First-principles data

WC run on monoclinic Ag7AuCuSn2 (space group Cm) (remark: doubtful: it includes the strain energy of another functional's geometry) finished: ΔHf = 0.0 eV per atom
rev-vdW-DF2 run on monoclinic BrCl3F2SnTl2 (space group C2) finished: ΔHf = -1.5 eV per atom